Calculated properties

- B₄N₃P in P3m1, trigonal: PET-MAD-S 1.6 (machine-learned potential) volume per atom 7.1 Å^3/atom
- CrTiC₂ in R3̄m, rhombohedral: PBEsol volume per atom 8.9 Å^3/atom
- GaBP₂ in P4̄m2, tetragonal: optB88-vdW volume per atom 16.1 Å^3/atom
- Re₂TaTi in Fm3̄m, cubic: PET-MAD-S 1.6 (machine-learned potential) volume per atom 15.7 Å^3/atom